bismuth(III) selenide in No. 164 was studied in rev-vdW-DF2, where its harmonic mean of the directional hole effective masses equals 0.282 m_e, its G_Hill equals 14.22 GPa, its E_VRH equals 37.04 GPa, its C11 equals 70.24 GPa and its C12 equals 25.26 GPa. Experimentally, Bi2Se3 (R-3m) has a hole mass of 0.12 m_e and a Young's modulus of 70 GPa (film, on c-plane sapphire, approximate, Berkovich nanoindentation). CsUAuTe₃ in No. 63 (+1.2% biaxial strain in the (010) plane) was studied in r²SCAN (remark: doubtful: the cells may be in different spin or electronic states, so their differences needn't come from the stated change), where its max. atomic spin moment m_s equals 2.269 Bohr magnetons and its E_strained − E_unstrained equals -1.709 meV atom⁻¹. Within LDA, RbCdCO₃F in No. 187 is found to have an electron effective mass m* of 0.39 m_e. Mn₃Co₂IrSi₆ in No. 12 was studied in r2SCAN+rVV10, where its volume per atom equals 10.8 Å³/atom. Ca₂TeF₂ in No. 164 (-0.5% biaxial strain in the (11-20) plane) was studied in HSE06 (remark: doubtful), where its harmonic mean of the directional hole effective masses equals 0.597 m_e. Within r²SCAN, SnPbGe₄Si₁₀ in No. 38 (-0.75% biaxial strain in the (010) plane) (remark: doubtful) is found to have an electron effective mass m* of 0.25 m_e. Within r2SCAN+SOC, Ba₆Bi₃N₂ in No. 139 is found to have a calculated band gap E_g of 0.00 eV. Ba₃SnO₄ in No. 25 was studied in r²SCAN, where its enthalpy of formation equals -2.46 eV atom⁻¹. La₃Al₁₅Ti₅O₃₇ in No. 9 was studied in PBEsol, where its calculated band gap E_g equals 1.52 eV. TlInSe in No. 12 (+1.5% biaxial strain in the (001) plane) was studied in LDA (VWN), where its electronic density of states near the Fermi level (within about 0.2 eV) equals 0.191 states/eV per atom. HfAlGe in No. 63 (-1.5% biaxial strain in the (001) plane) was studied in SOGGA, where its volume per atom equals 17.0 Å³/atom. MnAl6Sn2 in P-62m was studied in PBEsol, where its net spin moment equals 0.05 μB per atom.